Computed values

Crystal, System, Theory, Shortest bond from adsorbate N to surface Ni [angstrom]
HNMe2 adsorbed on bare Ni(111), "undissociated, 1.20 molecules/nm²", rev-vdW-DF2, 2.05